First-principles data

Crystal & Method & Spacing [Å] \\
\hline
Ta(110) on Hf-ended SrHfO3(101) (orthorhombic perovskite structure) & r2SCAN+rVV10 & 2.24 \\
film of Be (0001) on A-type sesquioxide-structured La$_{2}$O$_{3}$ (0001) & r2SCAN+rVV10 & 2.22 \\
film of Ir (111) on lithium niobate-structured LiTaO$_{3}$ (10$\bar{1}$0) & r2SCAN+rVV10 & 2.09 \\
film of Ni (001) on orthorhombic perovskite-structured YAlO$_{3}$ (100) & r2SCAN+rVV10 & 1.64 \\
film of Cu (001) on rutile-structured SnO$_{2}$ (100) & r2SCAN+rVV10 & 1.21 \\
Rh(001) on CaWO4(001) (scheelite structure) & r2SCAN+rVV10 & 1.96 \\
film of Ti (0001) on bixbyite-structured Sc$_{2}$O$_{3}$ (110) & r2SCAN+rVV10 & 1.36 \\
Cr(110) on SrHfO3(001) (orthorhombic perovskite structure) & r2SCAN+rVV10 & 1.40 \\
Fe(110) on MgO(001) (rock salt structure) & r2SCAN+rVV10 & 2.49 \\
film of Hf (0001) on Hf-terminated orthorhombic perovskite-structured SrHfO$_{3}$ (101) & r2SCAN+rVV10 & 2.21 \\
Ir(111) on ZrSiO4(100) (zircon structure) & r2SCAN+rVV10 & 2.00 \\
film of Al$_{3}$Sc (111) on orthorhombic perovskite-structured SrHfO$_{3}$ (001) & r2SCAN+rVV10 & 1.58 \\
film of Fe (110) on scheelite-structured CaWO$_{4}$ (112) & r2SCAN+rVV10 & 1.36 \\
film of Pt (001) on A-type sesquioxide-structured La$_{2}$O$_{3}$ (0001) & r2SCAN+rVV10 & 1.97 \\
film of Ir (111) on wurtzite-structured ZnO (10$\bar{1}$0) & r2SCAN+rVV10 & 2.18 \\
film of Co (0001) on rock salt-structured CaO (001) & r2SCAN+rVV10 & 2.52 \\
TiN(001) on Sc2Si2O7(111) (thortveitite structure) & r2SCAN+rVV10 & 2.03 \\
Fe(110) on Nb2O5(100) (B-type pentoxide structure) & r2SCAN+rVV10 & 1.59 \\
film of Ir (001) on rutile-structured MgF$_{2}$ (101) & r2SCAN+rVV10 & 2.19 \\
Mo(110) on LaPO4(010) (monazite structure) & r2SCAN+rVV10 & 1.85 \\
film of W (110) on zircon-structured ZrSiO$_{4}$ (100) & r2SCAN+rVV10 & 1.98 \\
Ir(001) on CaWO4(112) (scheelite structure) & r2SCAN+rVV10 & 1.39 \\
film of V (110) on M′-fergusonite-structured YTaO$_{4}$ (010) & r2SCAN+rVV10 & 1.45 \\
film of Rh (001) on wurtzite-structured BeO (10$\bar{1}$0) & r2SCAN+rVV10 & 2.23 \\